First-principles data

The point defect Ruᵢ in corundum (Al₂O₃) (charge -1, spin 1/2, about C1 symmetry, nucleus: O with 4 Al at 1.88 to 2.11 Å and 1 Ru at 2.52 Å, 2.52 Å from the atom with the most spin) was studied in PBEsol on HSE06 geometries (remark: this charge is never the stable one), where its isotropic ¹⁷O hyperfine coupling a equals -32.7 MHz, its axial ¹⁷O hyperfine coupling b (A∥ = a + 2b) equals -4.15 MHz, its quadrupole coupling eQVzz/h of ¹⁷O equals 2.29 MHz and its net spin on the atom (in its Voronoi cell) equals 0.033 electrons. Within r²SCAN on HSE06 geometries, the point defect Ir_{Hf} in monoclinic HfO₂ [P2₁/c] (charge 0, spin 1/2, about C1 symmetry, nucleus: O with 1 Ir at 2.13 Å and 3 Hf at 2.17 to 2.32 Å, 2.13 Å from the atom with the most spin) (remark: in a test radical the isotropic part was over 25% off the all-electron value) is found to have an isotropic ¹⁷O hyperfine coupling a of -8.58 MHz and an axial ¹⁷O hyperfine coupling b (A∥ = a + 2b) of -3.76 MHz. Within PBEsol on HSE06 geometries, the point defect S_{O} in m-ZrO₂ (charge +1, spin 1/2, on the O site with 3 Zr at a mean 2.09 Å, about C1 symmetry, nucleus: O with 3 Zr at 2.07 to 2.17 Å, 3.03 Å from the atom with the most spin) (remark: this charge is never the stable one) is found to have an isotropic ¹⁷O hyperfine coupling a of -4.47 MHz, an axial ¹⁷O hyperfine coupling b (A∥ = a + 2b) of -4.16 MHz, a quadrupole coupling eQVzz/h of ¹⁷O of 1.33 MHz and a net spin on the atom (in its Voronoi cell) of 0.030 electrons. Within r²SCAN on HSE06 geometries, Pd on In's site in bixbyite In2O3 [Ia-3] (charge 0, spin 1/2, on the In site with 6 O at a mean 2.18 Å, about Ci symmetry, nucleus: O with 1 Pd at 2.06 Å and 3 In at 2.18 to 2.24 Å, 2.06 Å from the atom with the most spin, mean of 2 alike) (remark: in a test radical the isotropic part was over 25% off the all-electron value) is found to have an isotropic ¹⁷O hyperfine coupling a of -14.3 MHz and an axial ¹⁷O hyperfine coupling b (A∥ = a + 2b) of -2.66 MHz. The Ta_{Hf}-La_{Hf} complex in ZrHfO₄ [Pc] (polar orthorhombic phase, Hf and Zr in alternate (001) planes, charge +1, spin 1/2, about C1 symmetry, nucleus: O with 1 O at 2.08 Å, 2 Hf at 2.21 to 2.25 Å and 2 Zr at 2.22 to 2.33 Å, 2.08 Å from the atom with the most spin) was studied in DD-PBE0 on HSE06 geometries (remark: a lower, rearranged state exists), where its isotropic ¹⁷O hyperfine coupling a equals -65.6 MHz, its axial ¹⁷O hyperfine coupling b (A∥ = a + 2b) equals -65.6 MHz, its quadrupole coupling eQVzz/h of ¹⁷O equals -6.28 MHz and its net spin on the atom (in its Voronoi cell) equals 0.400 electrons. The Hf_{Si}-Hf_{Si} complex in quartz (SiO₂) [P3₂21] (charge +1, spin 1/2, about C1 symmetry, nucleus: O with 1 Si at 1.62 Å and 1 Hf at 1.93 Å, 2.47 Å from the atom with the most spin) was studied in HSE, where its isotropic ¹⁷O hyperfine coupling a equals -20.5 MHz, its axial ¹⁷O hyperfine coupling b (A∥ = a + 2b) equals -12.6 MHz, its quadrupole coupling eQVzz/h of ¹⁷O equals -2.66 MHz, its field-gradient asymmetry η equals 0.11, its net spin on the atom (in its Voronoi cell) equals 0.070 electrons and its net s spin on the atom (in its PAW sphere) equals 0.003 electrons. The V_{O}-Ti_{Mg} complex in MgO (charge +1, spin 1/2, about C2v symmetry, nucleus: O with 1 Ti at 2.10 Å and 5 Mg at 2.11 to 2.13 Å, 2.1 Å from the atom with the most spin, mean of 2 alike) was studied in r²SCAN on HSE06 geometries (remark: in a test radical the isotropic part was over 25% off the all-electron value), where its isotropic ¹⁷O hyperfine coupling a equals -8.26 MHz and its axial ¹⁷O hyperfine coupling b (A∥ = a + 2b) equals -5.67 MHz. The V_{Zn}-Ag_{Zn} complex in ZnO (charge +1, spin 1, about C1 symmetry, nucleus: O with 3 Zn at 1.97 to 1.99 Å and 1 Ag at 2.25 Å, 6.25 Å from the atom with the most spin) was studied in r²SCAN on HSE06 geometries (remark: the ground state is unsure; in a test radical the isotropic part was over 25% off the all-electron value), where its isotropic ¹⁷O hyperfine coupling a equals -1.67 MHz and its axial ¹⁷O hyperfine coupling b (A∥ = a + 2b) equals -1.20 MHz. Within HSE, the point defect Fe_{Hf} in zircon-type HfSiO₄ (charge +1, spin 7/2, about C1 symmetry, nucleus: O with 1 Si at 1.63 Å, 1 Fe at 1.98 Å and 1 Hf at 2.26 Å, 1.98 Å from the atom with the most spin) is found to have an isotropic ¹⁷O hyperfine coupling a of -12.2 MHz, an axial ¹⁷O hyperfine coupling b (A∥ = a + 2b) of -1.47 MHz, a quadrupole coupling eQVzz/h of ¹⁷O of -3.56 MHz, a field-gradient asymmetry η of 0.87, a net spin on the atom (in its Voronoi cell) of 0.105 electrons and a net s spin on the atom (in its PAW sphere) of 0.010 electrons. Within PBEsol on HSE06 geometries, the point defect Au_{Ga} in beta-Ga₂O₃ [C2/m] (charge +1, spin 1/2, on the Ga site with 6 O at a mean 2.00 Å, about C1 symmetry, nucleus: O with 2 Ga at 1.87 to 2.00 Å and 1 Au at 2.00 Å, 2.0 Å from the atom with the most spin) is found to have an isotropic ¹⁷O hyperfine coupling a of -12.3 MHz, an axial ¹⁷O hyperfine coupling b (A∥ = a + 2b) of -5.67 MHz and a net spin on the atom (in its Voronoi cell) of 0.032 electrons. Within PBEsol on HSE06 geometries, Mn on the Y site in C-type Y2O3 (charge -1, spin 5/2, on the Y site with 6 O at a mean 2.28 Å, about S6 symmetry, nucleus: O with 3 Y at 2.22 to 2.29 Å and 1 Mn at 2.30 Å, 2.3 Å from the atom with the most spin, mean of 6 alike) is found to have an isotropic ¹⁷O hyperfine coupling a of -5.89 MHz, an axial ¹⁷O hyperfine coupling b (A∥ = a + 2b) of -0.84 MHz, a quadrupole coupling eQVzz/h of ¹⁷O of -1.73 MHz and a net spin on the atom (in its Voronoi cell) of 0.056 electrons. Within HSE, C on O's site in hexagonal La2O3 [P-3m1] (charge 0, spin 1, on the O site with 6 La at a mean 2.73 Å, about C2h symmetry, nucleus: O with 4 La at 2.36 to 2.43 Å, 4.6 Å from the atom with the most spin, mean of 4 alike) is found to have an isotropic ¹⁷O hyperfine coupling a of -0.45 MHz, an axial ¹⁷O hyperfine coupling b (A∥ = a + 2b) of -0.24 MHz, a quadrupole coupling eQVzz/h of ¹⁷O of -0.48 MHz, a field-gradient asymmetry η of 0.17, a net spin on the atom (in its Voronoi cell) of 0.003 electrons and a net p spin on the atom (in its PAW sphere) of 0.002 electrons.